| Compound | Symmetry | System | Theory | Remark | Result |
|---|---|---|---|---|---|
| α-TeO2 | P41212 | interstitial Zn, with the pure elements as reservoirs | rev-vdW-DF2 with HSE06 band edges | a lower state may be missing; not checked against measurements | midgap formation energy 0.07 eV; most stable charge state with the Fermi level at midgap 2 e |
| rhombohedral barium titanate | - | Cu atom occupying a Ti lattice site, using elemental reference phases for the atomic chemical potentials | rev-vdW-DF2 with HSE06 band edges | not checked against measurements | midgap formation energy 8.65 eV; most stable charge state with the Fermi level at midgap -2 e |
| zinc-blende gallium antimonide | - | P atom occupying a Ga lattice site, using elemental reference phases for the atomic chemical potentials | HSE06 | an unsure finite-size correction; not checked against measurements | midgap formation energy 2.27 eV; most stable charge state with the Fermi level at midgap 1 e; defect formation energy ΔHD,q (q = +2, EF = EV) 1.63 eV; defect formation energy ΔHD,q (q = +1, EF = EV) 1.83 eV; defect formation energy ΔHD,q (q = 0, EF = EV) 2.34 eV |
| beta-Si3N4 | P63/m | Ir on Si's site, with the pure elements as reservoirs | rev-vdW-DF2 with HSE06 band edges | not checked against measurements | midgap formation energy 7.76 eV; most stable charge state with the Fermi level at midgap 0.00 e |
| rhombohedral lanthanum aluminate | - | Na interstitial defect, using elemental reference phases for the atomic chemical potentials | r2SCAN with HSE06 band edges | a lower state may be missing; not checked against measurements | midgap formation energy 4.40 eV; most stable charge state with the Fermi level at midgap 1 e |
| In3AlAs4 | P-43m | Mg atom occupying an Al lattice site, atomically ordered alloy, each species in equilibrium with its pure elemental phase | rev-vdW-DF2 with HSE06 band edges | not checked against measurements | midgap formation energy 0.42 eV; most stable charge state with the Fermi level at midgap -1 e |
| cubic gallium phosphide | - | As atom occupying a Ga lattice site, using elemental reference phases for the atomic chemical potentials | rev-vdW-DF2 with HSE06 band edges | not checked against measurements | midgap formation energy 2.45 eV; most stable charge state with the Fermi level at midgap 0.00 e |
| baddeleyite-type hafnium oxide | - | Re atom occupying a Hf lattice site, using elemental reference phases for the atomic chemical potentials | rev-vdW-DF2 with HSE06 band edges | not checked against measurements | midgap formation energy 7.58 eV; most stable charge state with the Fermi level at midgap 1 e |